Q: What does harmonic transition-state theory on rev-vdW-DF2 give for MoOCl* → MoO* + Cl* on Mo(111) (remark: this method missed its lab check on barriers)?
A: The log10 of the forward rate constant in s⁻¹ at 200 °C is 9.3, the log10 of the forward rate constant in s⁻¹ at 300 °C is 10.0, the log10 of the forward rate constant in s⁻¹ at 400 °C is 10.4 and the log10 of the reverse reaction rate per site in s⁻¹ at unit coverages and 300 °C is 10.0.

Q: What does harmonic transition-state theory on optB88-vdW//rev-vdW-DF2 give for the step in which adsorbed CH2CHCCH2O and adsorbed O react to give adsorbed CHCHCCH2O and adsorbed OH on Ru(10-15) (remark: the same calculation in rev-vdW-DF2 missed its lab check on barriers)?
A: The log10 of the forward rate constant in site⁻¹ s⁻¹ at 200 °C and unit coverages is -1.6, the log10 of the forward rate constant in site⁻¹ s⁻¹ at 300 °C and unit coverages is 0.9, the log10 of the forward rate constant in site⁻¹ s⁻¹ at 400 °C and unit coverages is 2.7 and the log10 of the reverse reaction rate per site in s⁻¹ at unit coverages and 300 °C is 0.9.